First-principles data

r2SCAN gives Ag2ZnI4 (space group I-4) a mh* (harmonic average over directions) of 0.598 m₀.
r2SCAN predicts that Cu2AgAl3O6 (space group C2/m) (remark: doubtful: two programs disagree under PBEsol) has a mh* (harmonic average over directions) of 3.981 m₀.
LDA gives MgZnGeO4 (space group Cmc21) a mh* (harmonic average over directions) of 1.519 m₀.
r²SCAN+D4 gives Rb2K2Na4Se3S (space group I4mm) (remark: doubtful) a mh* (harmonic average over directions) of 1.398 m₀.
PBEsol predicts that Rb2SeI6 (space group Fm-3m) (remark: doubtful) has a mh* (harmonic average over directions) of 0.701 m₀.
HSE06 gives K2YBiSeS3 (space group Pm) (remark: doubtful) a mh* (harmonic average over directions) of 0.618 m₀.
LAK predicts that CrCdInF6 (space group P312) has a mh* (harmonic average over directions) of 1.937 m₀ and a highest spin moment of any atom of 2.849 μ_B.
HSE12s gives AcLaTl2Se4 (space group P2/m) a mh* (harmonic average over directions) of 0.306 m₀, a Voigt–Reuss–Hill shear modulus of 19.69 GPa, a polycrystalline Young's modulus (Hill) of 49.98 GPa, a VRH Poisson's ratio of 0.269, a polycrystalline P-wave velocity of 3.038 km/s and a polycrystalline transverse sound velocity of 1.708 km/s.
PBEsol predicts that Mg4ZnS2Te3 (space group Imm2) has a mh* (harmonic average over directions) of 0.528 m₀, a Voigt–Reuss–Hill shear modulus of 15.69 GPa, a polycrystalline Young's modulus (Hill) of 42.23 GPa, a highest zone-center phonon frequency of the computed cell of 353.3 1/cm, a VRH Poisson's ratio of 0.346 and a polycrystalline P-wave velocity of 4.259 km/s.
BLYP predicts that LiCuGa2Se4 (space group I-42m) has a mh* (harmonic average over directions) of 0.369 m₀.
GAM gives CuGaC4P2N2 (space group Cmm2) a mh* (harmonic average over directions) of 1.955 m₀.
PBEsol gives Cs3Ga3Sb2AsH3 (space group R3) (remark: doubtful) a mh* (harmonic average over directions) of 0.119 m₀.
PBEsol predicts that Cs3RbTeHI (space group I4mm) has a mh* (harmonic average over directions) of 2.292 m₀, a Voigt–Reuss–Hill shear modulus of 5.15 GPa, a polycrystalline Young's modulus (Hill) of 13.36 GPa, an elastic tensor component C11 of 17.97 GPa, an elastic tensor component C12 of 3.98 GPa and an elastic tensor component C13 of 8.69 GPa.
r2SCAN predicts that SrAl2Te4 (space group Cccm) (remark: doubtful) has a mh* (harmonic average over directions) of 0.551 m₀.
PBEsol predicts that BeCdSn2P4 (space group I-4) has a mh* (harmonic average over directions) of 0.175 m₀, a Voigt–Reuss–Hill shear modulus of 38.61 GPa, a polycrystalline Young's modulus (Hill) of 98.15 GPa, an elastic tensor component C11 of 104.4 GPa and an elastic tensor component C12 of 54.10 GPa.
PBEsol predicts that RbNaLi2S2 (space group P4mm) has a mh* (harmonic average over directions) of 1.074 m₀, a Voigt–Reuss–Hill shear modulus of 14.13 GPa, a polycrystalline Young's modulus (Hill) of 35.68 GPa, an elastic tensor component C11 of 62.72 GPa and an elastic tensor component C12 of 4.38 GPa.
r2SCAN predicts that HfAuIn (space group F-43m) has a mh* (harmonic average over directions) of 0.513 m₀.
optB88-vdW predicts that Ba2PbSrO4 (space group Cmmm) (remark: doubtful) has a mh* (harmonic average over directions) of 0.982 m₀.
TASK predicts that AgAuAl2O4 (space group P-6m2) has a mh* (harmonic average over directions) of 0.488 m₀.
PBEsol gives Gd3MoO6 (space group R-3) (remark: doubtful) a mh* (harmonic average over directions) of 4.500 m₀ and a highest spin moment of any atom of 6.728 μ_B.
SCAN+rVV10 gives Ga2Se5 (space group I4/m) (remark: doubtful) a mh* (harmonic average over directions) of 0.602 m₀.
r²SCAN+D3(BJ) predicts that RhScBr6 (space group C2) (remark: doubtful) has a mh* (harmonic average over directions) of 2.402 m₀.
r2SCAN gives Ag2Bi2SeSF4 (space group Amm2) (remark: doubtful) a mh* (harmonic average over directions) of 1.511 m₀.
LDA gives Mg2CuGaSe4 (space group I-42m) a mh* (harmonic average over directions) of 0.411 m₀.